sapphire (Al2O3), aluminum-site molybdenum, charge +1, spin 1, about C1 symmetry, nucleus: Al with 6 O at 1.83 to 1.99 Å, 3.54 Å from the atom with the most spin, mean of 2 alike by r2SCAN on HSE06 geometries (remark: the isotropic part lacks core polarization) -> ²⁷Al Fermi contact coupling A_iso 6.75 MHz, b(²⁷Al) = (A∥ − A_iso)/2 0.84 MHz
wurtzite AlN (space group P63mc), aluminum-site iron, charge +1, spin 2, about C3v symmetry, nucleus: Al with 4 N at 1.89 to 1.90 Å, 4.36 Å from the atom with the most spin, mean of 3 alike by DD-PBE0 on HSE06 geometries (remark: the isotropic part lacks core polarization) -> ²⁷Al Fermi contact coupling A_iso 0.14 MHz, b(²⁷Al) = (A∥ − A_iso)/2 0.26 MHz